With DFT-r2SCAN, we obtain for a Zn substitutional on Ta in ditantalum carbide (P-3m1, no. 164) a magnetic moment of Zn of 0 μB, a relaxation volume of -1.1 Å³, a shortest Zn-C distance of 2.42 Å and a shortest Zn-Ta distance of 2.84 Å.